Computed values

r²SCAN+rVV10 predicts that P3$_1$21 BiPO$_4$(10$\bar{1}$0) with a Fm$\bar{3}$m TiN(100) overlayer has a shortest distance across of 1.93 Å.
r²SCAN+rVV10 with HSE06 band edges predicts that Rh(001) in contact with Sc$_2$Si$_2$O$_7$(111) (thortveitite type) has an electron barrier of 2.68 eV.